DFT results

Sc6IrZn5 (Cmmm, No. 65) by DFT (r2SCAN) -> formation energy per atom -0.55 eV per atom
C4H6MnO6 (P212121, No. 19) by r2SCAN+U+rVV10 -> formation energy per atom -1.00 eV per atom
CaPtTeO6 (P312, No. 149) by DFT (r2SCAN) -> formation energy per atom -1.57 eV per atom
Sc3AuC (I4/mcm, No. 140) by DFT (r2SCAN) -> formation energy per atom -0.76 eV per atom
Hf5Si4 (P63/mcm) by DFT (r2SCAN) -> formation energy per atom -0.76 eV per atom
HfTiAuN (Cmcm, No. 63) by DFT (r2SCAN) -> formation energy per atom -1.32 eV per atom
Cs2Na2ZnAs2 (R-3m, No. 166) by r2SCAN+rVV10 -> formation energy per atom -0.50 eV per atom
BaNiCuAs2 (I-4m2) by DFT (r2SCAN) -> formation energy per atom -0.67 eV per atom
K2Tl2CdCl6 (C2/m, No. 12) by r2SCAN+rVV10 -> formation energy per atom -1.64 eV per atom
Y6SbAs2Se3 (C2/m, No. 12) by r2SCAN+rVV10 -> formation energy per atom -1.90 eV per atom
Hg2(HF2)F3 (Cmcm) by DFT (r2SCAN) -> formation energy per atom -1.52 eV per atom
LaNiCuAl2 (P4/nmm) by DFT (r2SCAN) -> formation energy per atom -0.45 eV per atom
AcUHfO6 (P-31c) by r2SCAN+U -> formation energy per atom -3.73 eV per atom
Na3Sm2SbTe6 (C2/m, No. 12) by r2SCAN+rVV10 -> formation energy per atom -1.23 eV per atom
ZrTe2Br5 (C2/m) by r2SCAN+rVV10 -> formation energy per atom -1.05 eV per atom
Co4Ni4Rh (I4/mmm, No. 139) by DFT (r2SCAN) -> formation energy per atom 0.01 eV per atom